[rev-vdW-DF2] bond scission in adsorbed SiClCH₂CHCH₂ yielding SiCH₂CHCH₂* + Cl* on the Ni/Si termination of NiSi(010) (Miller indices for b < a < c): d(Si–Cl) at the transition state for the bond being cleaved = 2.60 Å, absolute value of the transition-state imaginary frequency, frozen slab = 65 1/cm, net charge on the adsorbate at the saddle point (Bader partitioning) = -1.41 e, ZPE correction to E_a,fwd = -0.02 eV